Q: What does MS2 give for tungsten iron silicide (WFe₃Si₂) (P4/mmm, no. 123)?
A: The average DOS within approximately ±0.4 eV of the Fermi level is 0.424 states/eV per atom.

Task: estimate the HSE06 hybrid DFT result for the Rh-Sc-Sn compound Rh₄ScSn₇ (Imma, no. 74) (middle pair).
Answer: average DOS within approximately ±0.4 eV of the Fermi level 0.350 states/eV per atom

Q: What does DFT (PBEsol) give for Mo(Hf) in Sc-Hf-Ir-Cu compound ScHfIrCu (F4̄3m, no. 216) (1 in 8)?
A: The average DOS within approximately ±0.4 eV of the Fermi level is 0.683 states/eV per atom.

Task: estimate the r2SCAN+SOC result for the Sc-Cu-Ga compound ScCuGa₂ (Cmcm, no. 63).
Answer: average DOS within approximately ±0.4 eV of the Fermi level 0.371 states/eV per atom

Q: What does r2SCAN+rVV10 give for Fe(Ni) (12-fold site) in Ni₄GeSi (P4mm, no. 99) (1 in 16)?
A: The average DOS within approximately ±0.4 eV of the Fermi level is 0.457 states/eV per atom.

Task: estimate the DFT (PBEsol) result for the Ni-Hf-Ti compound Ni₉Hf₇Ti₂ (Cm, no. 8).
Answer: average DOS within approximately ±0.4 eV of the Fermi level 1.026 states/eV per atom

Task: estimate the r2SCAN meta-GGA result for In(Zn) in Rh-Zn compound Rh₃Zn (I4/mmm, no. 139) (1 in 8).
Answer: average DOS within approximately ±0.4 eV of the Fermi level 0.817 states/eV per atom

Q: What does DFT (PBEsol) give for V(Al)⁰ in Ti-Nb-Co-Al compound TiNbCo₅Al (P4/mmm, no. 123) (32-atom cell)?
A: The average DOS within approximately ±0.4 eV of the Fermi level is 0.781 states/eV per atom, the spin polarization near EF is -27.51 %, the net spin magnetization integrated over the cell is 5.151 μB and the largest on-site spin moment is 0.850 μB.